- amorphous InGaZnO4, O atom (bonded to 1 In, 2 Ga and 1 Zn; 3.41 Å from the defect) at interstitial H (charge -1; as a hydroxyl; nearest metals Zn at 2.5 Å, Zn at 2.5 Å, Ga at 2.7 Å, In at 2.9 Å and Ga at 3.0 Å): r2SCAN (remark: such values missed their lab check; a learned potential made the glass; it may ionize in a larger cell; metals trap two of the electrons, and in HSE06 such forms are almost never as stable as charge +1) C_Q(¹⁷O) -3.09 MHz, EFG asymmetry parameter η 0.65